{"formula": "Ba2ZnSn3", "sg": "Fmmm", "xc": "r2SCAN", "wavelength of the dip in R(λ) [nm]": 450, "R at the reflectance dip [%]": 41}
{"formula": "intermetallic YZr2Ga", "sg": "No. 63", "xc": "r2SCAN", "wavelength of the dip in R(λ) [nm]": 520, "R at the reflectance dip [%]": 45}
{"formula": "intermetallic PtAuBi", "sg": "No. 216", "xc": "r2SCAN", "wavelength of the dip in R(λ) [nm]": 610, "R at the reflectance dip [%]": 50}
{"formula": "intermetallic SrLaZn2", "sg": "No. 123", "xc": "r2SCAN", "wavelength of the dip in R(λ) [nm]": 620, "R at the reflectance dip [%]": 60}